TlAl3P4 in P3m1; B1WC; theoretical band-gap energy: 1.66 eV
La2PtCuZn4 in No. 38; vdW-DF2; density of electronic states g(E) within roughly 0.2 eV on either side of the Fermi level: 0.601 states/eV per atom